Computed values

formula & space group & method & frequency of the most intense IR-active phonon [1/cm] & I$_{IR}$ of the strongest band [km/mol] & total IR intensity [km/mol] & maximum polar-mode LO frequency ω$_{LO}$ [1/cm] \\
\hline
Nb$_2$CoCa$_3$O$_9$ & P2$_1$/c, monoclinic & r²SCAN+U and HSE06 & 561 & 1922 & 18406 & 798 \\
Bi$_2$Ba$_3$O$_6$ & I4/mmm, tetragonal & r²SCAN & 160 & 5021 & 14275 & 635 \\
MnZr$_4$P$_6$O$_{24}$ & R-3, rhombohedral & r²SCAN+U and HSE06 & 944 & 9006 & 41180 & 1276 \\
K3ReO2(CN)4 & P-1 & r²SCAN & 762 & 966 & 2706 & 2167 \\